{"formula": "SiH3SiHSiH3 adsorbed on Ni/Si-terminated NiSi(111) precovered with 1.9 acac per nm²", "case": "1.54 nm² cell, acac: acetylacetonate", "xc": "optB88-vdW//rev-vdW-DF2", "remark": "the same calculation in rev-vdW-DF2 missed its lab check on clean surfaces; the clean surface's cell may differ in width", "adsorption energy relative to that on the clean surface (positive = destabilized) [eV]": 0.24}
{"formula": "amorphous InGaZnO₄ surface with OH at an areal density of 6.9 nm⁻²", "case": "surface In atom (bonded to 4 O; 1.2 Å below the adsorbate-free surface's top heavy atom) beside the adsorbed product of the step O-H* + O-ZnEt* → (O)2Zn* + C2H6 (earlier: ZnEt2 binds at O-H and loses Et as C2H6), surface coverage 0.86 nm⁻²", "xc": "HSE06 ΔSCF on r2SCAN+rVV10 geometries", "remark": "its lab check passed, but had no case like this; one small patch, and a learned potential made the glass; the surface is metastable, as it has a lower form; its calibration, in a metal, may not carry over; the product may have lower forms", "EB(In 3d5/2) (adsorbate-free surface E_vac = 0, calibrated to one experimental line) [eV]": 449.78}
{"formula": "A-type lanthanum oxide", "case": "zirconium-hafnium pair (Zr_La–Hf_La), charge +1, spin 1/2, about Cs symmetry, nucleus: Zr with 5 O at 2.05 to 2.16 Å, part of the defect and with the most spin", "xc": "r2SCAN on HSE06 geometries", "remark": "this charge is never the stable one; the isotropic part lacks core polarization; in a test radical the isotropic part was over 25% off the all-electron value", "⁹¹Zr dipolar hyperfine term T (A∥ = a_iso + 2T) [MHz]": -6.73}
{"formula": "Al₃O₃N glass", "case": "reaction Al-O + HBr → Al-Br + H-O of one molecule with one Al-O bond, one representative bond, length 1.76 Å, reacting Al center with 2 O and 2 N neighbors, departing O with 3 Al at 93° and 137° relative to the bond", "xc": "transition-state theory on r2SCAN+rVV10", "remark": "not checked against measurements; a learned potential made the glass; other bonds change too; may be several orders of magnitude too high; the search is unsure in glasses with a metal; the attacked bond doesn't fully break; no tunnelling or back reaction", "lg k at 25 °C (rate constant k in s⁻¹, reactant molecule already beside the bond)": 10.6, "log10 of the rate in s⁻¹, normalized per bond, at the equilibrium gas loading for 1 bar and 25 °C": -75.5}
{"formula": "aqueous Ge-O scission with F⁻ as the etching species (Ge(OH)₃-OGe(OH)₃ cluster for GeO₂)", "case": "2 additional explicit H₂O, etchant at 1 mol L⁻¹, associative reaction path", "xc": "r2SCAN-D4/SMD//B3LYP-D4", "remark": "this method missed its lab check", "maximum Gibbs energy rise from the reactants or any minimum to a later transition state at 25 °C [kJ mol⁻¹]": 52.6, "log10 of the Eyring rate constant per bond (s⁻¹) at 25 °C and 1 M etchant": 3.6}
{"formula": "hydroxylated monoclinic ZrO2(-111), with 4.5 bridging OH per nm²", "case": "C atom (bonded to 3 H and C) of intact adsorbed BuNH2, coverage 0.75 per nm²", "xc": "r2SCAN ΔSCF on r2SCAN+rVV10 geometries", "remark": "not checked against measurements; a bond of the surface opens", "core-level C 1s binding-energy shift (relative to C bonded to 3 H and C in gaseous BuNH2) [eV]": -1.08, "initial-state part of the C 1s shift (relative to C bonded to 3 H and C in gaseous BuNH2) [eV]": 0.03, "final-state (screening) part of the C 1s shift (relative to C bonded to 3 H and C in gaseous BuNH2) [eV]": -1.11}
{"formula": "cassiterite (tin dioxide)", "case": "mercury-for-tin substitution, charge 0, spin 1, about D2h symmetry, nucleus: Sn with 6 O at 2.05 to 2.07 Å, 3.75 Å from the atom with the most spin, mean of 4 alike", "xc": "r2SCAN on HSE06 geometries", "Voronoi spin population of the atom [electrons]": 0.000}
{"formula": "Al₂O₃ on (0001)-oriented Al₀.₂₅Ga₀.₇₅N", "case": "Al atom (bonded to 4 O at 1.77 to 1.90 Å and 1 F at 1.96 Å; bonded to the added F; 1.8 Å into the amorphous Al2O3 from the interface at the Ga face (0001) of Al0.25Ga0.75N) at a Ga dangling bond (backed by three N) with added F (charge 0; 0.2 Å into the Al0.25Ga0.75N from the interface at the Ga face (0001) of Al0.25Ga0.75N) in a stack", "xc": "HSE06 ΔSCF", "remark": "atoms' shifts narrowly missed their lab check; one small model of the interface; the glass has partly ordered; the frozen core made Al's shifts 12% off in test molecules", "change in the same atom's Al 2p binding energy on introducing the defect [eV]": 0.04}
{"formula": "α-cristobalite SiO₂(101) slab with 4.9 single Si–OH groups per square nanometer of surface", "case": "reaction O-InMe(dmp)* + H2O → O-In(OH)(dmp)* + CH4 (co-reactant's ligand exchange; following O-H* + InMe2(dmp) → O-InMe(dmp)* + CH4; the grafted In is bonded to one O of the surface; dmp = 3-dimethylaminopropyl), periodic cell with a 1.63 nm² cross section", "xc": "rev-vdW-DF2//r2SCAN+rVV10", "remark": "r2SCAN+rVV10 missed its lab check on barriers", "E(TS) − E(adsorbed reactants) [eV]": 1.23, "transition-state energy relative to the separated reactants [eV]": 0.57, "E(TS) − E(adsorbed products) [eV]": 1.43}
{"formula": "amorphous indium gallium oxide with an atomic In:Ga ratio of 1:1", "case": "O atom (of a hydroxyl; neighbours Ga at 1.89 Å (which has 4 O), In at 2.16 Å (5 O), In at 2.61 Å (6 O); H at 1.040 Å; 1.04 Å from the defect) at interstitial H (charge +1; as a hydroxyl; nearest metals Ga at 2.4 Å, Ga at 2.7 Å, In at 2.8 Å, In at 2.8 Å and In at 2.8 Å), 1 eV line broadening, absolute energy scale set by the measured peak of ZnO", "xc": "r2SCAN with a full core hole", "remark": "such values missed their lab check; a learned potential made the glass", "O K-edge onset energy (σ = 0.25 Mb) [eV]": 533.38, "center of mass of the O K-edge XAS spectrum between 528 and 548 eV [eV]": 539.73, "energy of the 1st of 2 peaks in the oxygen K-edge X-ray absorption spectrum [eV]": 534.6, "photon energy of O K-edge absorption peak 2 of 2 [eV]": 540.5}
{"formula": "V₃Si (trivanadium silicide)", "sg": "Pm-3n", "case": "randomly distributed V vacancies, defect site fraction 6.2/100 overall, 8% on V sites, FM initial guess, static ions, mean over x, y and z", "xc": "r2SCAN + Kubo-Greenwood on PBEsol geometries", "remark": "some moments ended antiparallel, which may not be the lowest order; this functional tends to overestimate metals' moments", "spin-up residual resistivity (spin parallel to the initial moments) [μΩ·cm]": 230, "residual resistivity ρ_↓ of the spin channel antiparallel to the initial magnetic moments [μΩ·cm]": 230}
{"formula": "unfunctionalized NiAl(110)", "case": "ordered monolayer of the thiol C11H24S (R-SH → RS* + ½ H2, R = undecyl)", "xc": "rev-vdW-DF2", "remark": "not checked against measurements; a small difference, which magnifies errors", "grafting energy per additional molecule between grafting densities of 3.46 and 4.33 nm⁻² (negative = favourable) [eV]": -1.7}
{"formula": "amorphous indium gallium oxide with an atomic In:Ga ratio of 1:5", "case": "Ga atom (neighbours O at 1.87, 1.90, 1.96 and 1.98 Å; H at 1.61 Å; nearest metal Ga at 2.75 Å; 1.61 Å from the defect) at an O vacancy with two H 3.9 and 4.1 Å away (charge 0; as two H on metals; the missing O was bonded to 3 Ga; the metals nearest to the vacant site are Ga at 2.1 Å, Ga at 2.1 Å, Ga at 2.8 Å, Ga at 2.9 Å and Ga at 2.9 Å)", "xc": "r²SCAN", "remark": "such values missed their lab check; a learned potential made the glass; includes a lasting rearrangement of the glass", "⁷¹Ga C_Q [MHz]": -26.3, "asymmetry ηQ of the quadrupole coupling tensor": 0.51}
{"formula": "CH₃CH(CH₃)CH₃ on Al/Ru-terminated RuAl(110)", "xc": "RPBE//rev-vdW-DF2", "remark": "the same calculation in rev-vdW-DF2 missed its lab check", "E_ads (negative if bound) [eV]": 0.15, "energy of formation from CH₄(g) and H₂(g) [eV]": 2.52}
{"formula": "2-atom bismuth nucleus on the clean GaN(10-10) surface", "case": "lowest-energy non-flat-lying structure", "xc": "r2SCAN+rVV10", "shortest Bi-Bi distance in the cluster [angstrom]": 2.67, "shortest distance to a surface Ga atom [angstrom]": 3.25, "total Bader charge of the cluster [e]": 0.09, "Σm_Hirshfeld over the cluster atoms (spin only) [μ_B]": 0.2, "adhesion energy from a single-point free-cluster reference at the supported geometry (positive if bound) [eV]": 0.62}
{"formula": "Re(0001) with a terrace F coverage of 3.8 nm⁻²", "case": "etch step *ReF3 + *F → ReF4(g) (the Re is an adatom, and takes F from the terrace), lateral cell area of 1.05 nm²", "xc": "RPBE//r2SCAN+rVV10", "remark": "not checked against measurements; a structure isn't fully relaxed; the path was followed in a higher electronic state", "reaction barrier [eV]": 0.70}